PBE run on Ti6NbMoCo16 [I-42m] (remark: doubtful: it includes the strain energy of another functional's geometry) finished: alloy formation enthalpy from the P-4m2 parent compounds Ti3NbCo8 and Ti3MoCo8 = -1.038 meV/atom